DFT results

r²SCAN gives cubic Fe2MnSb [Fm-3m, #225] an antimony 5p occupation number per atom of 3.8 and an antimony 5p band centre (filled states only, Fermi level at zero) of -5.08 eV.
r²SCAN gives hexagonal Mg4Ir2GeSi [P-6m2, #187] an ε1 at 633 nm of 2.2 and an ε″(633 nm) of 13.
r²SCAN predicts that orthorhombic MgNiIn4 [Cmcm, #63] has a formation energy from the elements of -0.1 eV atom⁻¹.
GW (G0W0@r2SCAN) gives orthorhombic CsTmZnSe3 [Cmcm, #63] (remark: 4f levels left out) a calculated Eg^dir of 3.90 eV, a VBM quasiparticle weight Z of 0.79 and a quasiparticle weight at the conduction band minimum of 0.81.